DFT results

Compound  Case  Functional  Remark  Minimum bond distance r_min(Rh–Rh) [Å]  Maximum Rh–Rh bond length [Å]  Rh(surface)-F(adsorbate) bond distance [Å]
bare (111)-oriented rhodium surface  surface Rh atom (bonded to 9 Rh, and to F of the adsorbate; level with the adsorbate-free surface's top heavy atom; one of 5 alike) beside reacted SF6 (split into F3S (on Rh) and 3 × F (on Rh)), surface concentration Γ = 1.01 nm⁻²  r2SCAN+rVV10  other products may be lower  2.60  2.74  2.20